Computed values

When the (001) surface of KY2CuS4 [Cmcm] is calculated with r²SCAN+rVV10, the surface formation energy is 0.69 J/m². When a (10-12) slab of molybdenum dinitride (MoN2) [P63/mmc, hexagonal] is calculated with DFT-r2SCAN, the surface formation energy is 2.68 J/m². When the (110) surface of Pd3Pb [Pm-3m] is calculated with r²SCAN+rVV10, the surface formation energy is 1.63 J/m². When the O6PbSn2(101) surface [P42/mnm, tetragonal] is calculated with r²SCAN+rVV10, the surface formation energy is 1.66 J/m². We ran r²SCAN+rVV10 on the (40-3) surface of ZrTeSe [C2/m] (remark: may be polar) and found that its surface formation energy is 0.28 J/m². We ran r²SCAN+rVV10 on the tetragonal germanium arsenide(101) surface and found that its surface formation energy is 0.53 J/m². When the Au2Zr(110) surface [I4/mmm, tetragonal] is calculated with DFT-r2SCAN, the surface formation energy is 1.18 J/m². When the Hf2S4Se2Ti(0001) surface [R-3m, rhombohedral] is calculated with DFT-r2SCAN, the surface formation energy is 0.04 J/m². We ran DFT-r2SCAN on the Be5Sc(10-10) surface [P6/mmm, hexagonal] and found that its surface formation energy is 2.29 J/m². We ran DFT-r2SCAN on the As4NaTh3(0001) surface [R-3m, rhombohedral] (another cut) and found that its surface formation energy is 0.66 J/m². When the DyGe2Ni(001) surface [Cmcm, orthorhombic] (no spin) is calculated with DFT-r2SCAN, the surface formation energy is 1.07 J/m². We ran DFT-r2SCAN on the ScW6Zr2(0001) surface [P-3m1, trigonal] and found that its surface formation energy is 2.67 J/m². We ran DFT-r2SCAN on the (112) surface of SrAuSi [I-4m2] and found that its surface formation energy is 0.68 J/m². When the CsSe3Ta(10-11) surface [P63/mmc, hexagonal] is calculated with DFT-PBE (remark: perhaps lowered by a distortion), the surface formation energy is 0.16 J/m². When the Ce4H7N7(110) surface [Cm, monoclinic] is calculated with r²SCAN+rVV10, the surface formation energy is 0.68 J/m². When a (0001) slab of lead dioxide (PbO2) [P-3m1, trigonal] is calculated with optB86b-vdW, the surface formation energy is 0.19 J/m². We ran DFT-PBE on the BaIn3Y2(001) surface [P4/mmm, tetragonal] and found that its surface formation energy is 0.58 J/m². We ran DFT-r2SCAN on the Al2CaSi2(01-11) surface [P-3m1, trigonal] and found that its surface formation energy is 0.69 J/m². When the PtSi3Th2(110) surface [Imm2, orthorhombic] is calculated with r²SCAN+rVV10, the surface formation energy is 1.69 J/m². We ran DFT-r2SCAN on the AuCa2Pt(111) surface [Fm-3m, cubic] and found that its surface formation energy is 0.80 J/m². When the Au3KSn3(100) surface [Pmmn, orthorhombic] is calculated with DFT-r2SCAN, the surface formation energy is 0.48 J/m². When the Ba2LiScSi2(001) surface [P-4m2, tetragonal] is calculated with r²SCAN+rVV10, the surface formation energy is 0.40 J/m². When the N2NdPaSe(100) surface [Pnnm, orthorhombic] is calculated with DFT-r2SCAN, the surface formation energy is 1.06 J/m². When the BeO2Sr(100) surface [I-42d, tetragonal] is calculated with DFT-r2SCAN, the surface formation energy is 0.32 J/m². When the (101) surface of Ra3BiBO3 [P-421m] is calculated with r²SCAN+rVV10, the surface formation energy is 0.60 J/m². When the (001) surface of ScZr2Si4Te2 [I4/mmm] is calculated with DFT-r2SCAN, the surface formation energy is 0.07 J/m². We ran DFT-PBE on the B2OPd2(101) surface [I4/mmm, tetragonal] and found that its surface formation energy is 0.99 J/m². When the (111) surface of cubic ReO3 [Pm-3m] (another cut) is calculated with DFT-r2SCAN, the surface formation energy is 2.47 J/m². We ran DFT-r2SCAN on the (10-11) surface of AcGaGe [P-6m2] and found that its surface formation energy is 0.71 J/m². When the (131) surface of HfSi2 [Cmmm] is calculated with DFT-r2SCAN, the surface formation energy is 1.41 J/m². We ran DFT-r2SCAN on the (40-1) surface of Ba5Pd3H2 [C2/m] and found that its surface formation energy is 0.37 J/m². We ran r²SCAN+rVV10 on the BaPt(10-10) surface [P63/mmc, hexagonal] and found that its surface formation energy is 0.74 J/m².